First-principles data

With TPSS, we obtain for Ag2NiSn (Pmmn) (at 20 GPa) a density of states within about 0.2 eV of the Fermi level of 0.349 states/eV per atom.
With r²SCAN+D3(BJ), we obtain for AlGaP2 (R3m, rhombohedral) (remark: without LO-TO splitting) a top optical phonon of 470 cm-1.